DFT results

r²SCAN run on amorphous indium hafnium oxide (In:Hf = 5:1 in atomic ratio) with interstitial hydrogen, averaged over O sites coordinated by 3 In (remark: a learned potential made the glass; not checked against measurements) finished: energy relative to the average O site (charge +1) = -0.30 eV
r²SCAN run on interstitial H in amorphous In-Ga-Mg oxide (In:Ga:Mg = 1:1:1), mean over O sites bonded to 1 In + 2 Ga (remark: a learned potential made the glass; not checked against measurements) finished: energy relative to the average O site (charge +1) = 0.11 eV